Computed values

formula, symmetry, system, theory, result
cristobalite-like BPO4, -, -, DFT-r2SCAN, formation energy -2.48 eV per atom
MgCdSi2As4, I-4, "In on Cd's site, in the growth that favours it most", r²SCAN with HSE06 band edges, formation energy with Fermi level at valence band top (charge +1) -0.57 eV; formation energy with Fermi level at valence band top (charge 0) 1.29 eV; formation energy with Fermi level at valence band top (charge -1) 3.24 eV